[r²SCAN+rVV10 with independent particles and HSE06's gap, at 589 nm] BaClN3 (P2_1/m), gap: HSE06, wavelength: 589, thickness: 500: refractive index at 589 nm, if that lies below the direct gap = 1.91, birefringence at 589 nm, if that lies below the direct gap = 0.598
[r²SCAN with independent particles and G0W0's gap, at 589 nm] AgMgF5 (C2/c), gap: G0W0, wavelength: 589, thickness: 500: refractive index at 589 nm, if that lies below the direct gap = 1.66, birefringence at 589 nm, if that lies below the direct gap = 0.354
[r²SCAN with independent particles and HSE06's gap, at 589 nm] Br6In3Sc (R-3), gap: HSE06, wavelength: 589, thickness: 500: refractive index at 589 nm, if that lies below the direct gap = 2.33, birefringence at 589 nm, if that lies below the direct gap = 0.040
[r²SCAN with independent particles and G0W0's gap, at 589 nm] Sn2OF2 (C2/m), gap: G0W0, wavelength: 589, thickness: 500: refractive index at 589 nm, if that lies below the direct gap = 2.00, birefringence at 589 nm, if that lies below the direct gap = 0.156
[r²SCAN with independent particles and HSE06's gap, at 589 nm] RbAuS (Cmcm), gap: HSE06, wavelength: 589, thickness: 500: refractive index at 589 nm, if that lies below the direct gap = 2.25, birefringence at 589 nm, if that lies below the direct gap = 0.449
[r²SCAN with independent particles and HSE06's gap, at 589 nm] Mg3MoO6 (R3), gap: HSE06, wavelength: 589, thickness: 500: refractive index at 589 nm, if that lies below the direct gap = 2.21, birefringence at 589 nm, if that lies below the direct gap = 0.036
[r²SCAN+rVV10 with independent particles and HSE06's gap, at 589 nm] Ge2P2Se6 (Pc), gap: HSE06, wavelength: 589, thickness: 500: refractive index at 589 nm, if that lies below the direct gap = 3.31, birefringence at 589 nm, if that lies below the direct gap = 0.240
[r²SCAN with independent particles and HSE06's gap, at 589 nm] AgBr6HfIn (R3), gap: HSE06, wavelength: 589, thickness: 500: refractive index at 589 nm, if that lies below the direct gap = 2.30, birefringence at 589 nm, if that lies below the direct gap = 0.213
[r²SCAN with independent particles and r²SCAN's gap, at 589 nm] Ca(N3)2 (Fddd), gap: own, wavelength: 589, thickness: 500: refractive index at 589 nm, if that lies below the direct gap = 2.09, birefringence at 589 nm, if that lies below the direct gap = 0.858
[r²SCAN+rVV10 with independent particles and HSE06's gap, at 589 nm] Ge2N2O (Cmc2_1), gap: HSE06, wavelength: 589, thickness: 500: refractive index at 589 nm, if that lies below the direct gap = 1.94, birefringence at 589 nm, if that lies below the direct gap = 0.095
[r²SCAN+rVV10 with independent particles and HSE06's gap, at 589 nm] BiF5Tl2 (Amm2), gap: HSE06, wavelength: 589, thickness: 500: refractive index at 589 nm, if that lies below the direct gap = 1.97, birefringence at 589 nm, if that lies below the direct gap = 0.181
[r²SCAN with independent particles and HSE06's gap, at 589 nm] BKO4Si (Pna2_1), gap: HSE06, wavelength: 589, thickness: 500: refractive index at 589 nm, if that lies below the direct gap = 1.58, birefringence at 589 nm, if that lies below the direct gap = 0.011
[r²SCAN+rVV10 with independent particles and HSE06's gap, at 589 nm] CsBr2Cl (P2/m), gap: HSE06, wavelength: 589, thickness: 500: refractive index at 589 nm, if that lies below the direct gap = 2.23, birefringence at 589 nm, if that lies below the direct gap = 0.968
[r²SCAN with independent particles and HSE06's gap, at 589 nm] AlF4Li (Cccm), gap: HSE06, wavelength: 589, thickness: 500: refractive index at 589 nm, if that lies below the direct gap = 1.32, birefringence at 589 nm, if that lies below the direct gap = 0.005
[r²SCAN+rVV10 with independent particles and HSE06's gap, at 589 nm] gamma-Cl2Pd, gap: HSE06, wavelength: 589, thickness: 500: refractive index at 589 nm, if that lies below the direct gap = 2.51, birefringence at 589 nm, if that lies below the direct gap = 0.601
[r²SCAN with independent particles and r²SCAN's gap, at 589 nm] MoO4Pb (I4_1/amd), gap: own, wavelength: 589, thickness: 500: refractive index at 589 nm, if that lies below the direct gap = 2.30, birefringence at 589 nm, if that lies below the direct gap = 0.233
[r²SCAN with independent particles and HSE06's gap, at 589 nm] ZnSnS2 (Pnma), gap: HSE06, wavelength: 589, thickness: 500: refractive index at 589 nm, if that lies below the direct gap = 3.05, birefringence at 589 nm, if that lies below the direct gap = 0.058
[r²SCAN+rVV10 with independent particles and G0W0's gap, at 589 nm] rhombohedral BaTiO3 (R3m), gap: G0W0, wavelength: 589, thickness: 500: refractive index at 589 nm, if that lies below the direct gap = 2.27, birefringence at 589 nm, if that lies below the direct gap = 0.066
[r²SCAN+rVV10 with independent particles and HSE06's gap, at 589 nm] K2Sb2B2O7 (P-3m1), gap: HSE06, wavelength: 589, thickness: 500: refractive index at 589 nm, if that lies below the direct gap = 2.00, birefringence at 589 nm, if that lies below the direct gap = 0.202